Computed values

r²SCANh gives ilmenite-type LiNbO$_{3}$ [R$\bar{3}$, rhombohedral] a calculated band gap of 5.33 eV. When LiNbO3 (R3c) is measured, the band gap is 4.0 eV (approximate value). r²SCAN+U predicts that trigonal GaO$_{8}$S$_{2}$Tl [P321, trigonal] has a magnetic moment per atom of 0.00 μB per atom. DFT-r2SCAN predicts that a tetragonal Al$_{16}$Ni$_{3}$Sc$_{4}$(101) slab [P4/mmm, tetragonal] (spin-unpolarized) has an electron work function of 4.40 eV. DFT-r2SCAN gives α-B2O3 [P3121] a formation energy from the elements of -2.54 eV/atom. In the lab, it shows a formation enthalpy of -1272.8 kJ/mol, or -2.6383 eV/atom (α (hexagonal), single crystal). r²SCAN+rVV10 predicts that tetragonal BaCdFSb [P4/nmm, tetragonal] has a rigidity modulus of 24 GPa and an elastic modulus (E) of 60 GPa. DD-r²SCANH with spin-orbit coupling gives MgZnS2 [P-4m2] a calculated band gap of 4.66 eV. DFT-r2SCAN predicts that a rhombohedral Mg$_{3}$O$_{6}$Te(11$\bar{2}$0) slab [R$\bar{3}$, rhombohedral] has an IP of 5.79 eV. a photodiode's simulation (drift-diffusion from r²SCAN and HSE06, with an input set by hand) predicts that rhombohedral BNaO$_{2}$ [R$\bar{3}$c, rhombohedral] (wavelength: 248, thickness: 2000, diameter: 50, bias: 3, gap: HSE06, bands: semilocal, hole mobility: 0.5) (remark: with an input set by hand) has a QE at 248 nm of 0.00 % and a bandwidth-efficiency product of 0.00 GHz.